Q: What does transition-state theory on rev-vdW-DF2//r2SCAN+rVV10 give for the reaction Ge2H6(g) → GeH3* + GeH3* (dissociative adsorption; the two halves go to facing atoms of two dimer rows) at whichever two nearby dimer atoms give the lowest path (bare Si and bare Si) on clean silicon (001) 2×1 surface under an equibiaxial in-plane strain of −3.0% (periodic surface cell, 2.22 nm²) (remark: r2SCAN+rVV10 missed its lab check on barriers; a state with two lone dangling bonds may have a lower, spin-polarized form)?
A: The log10 of the gas-surface reaction rate in s⁻¹ per free site at a reactant gas pressure of 1 Torr and 400 °C is 1.1, the log10 of the gas-surface reaction rate in s⁻¹ per free site at a reactant gas pressure of 1 Torr and 600 °C is 1.3, the log10 of the gas-surface reaction rate in s⁻¹ per free site at a reactant gas pressure of 1 Torr and 800 °C is 1.5, the log10 of the gas-surface reaction rate in s⁻¹ per free site at a reactant gas pressure of 1 Torr and 1000 °C is 1.6, the lg(k/s⁻¹), adsorbed state → TS, at 400 °C is 7.5 and the lg(k/s⁻¹), adsorbed state → TS, at 600 °C is 8.7.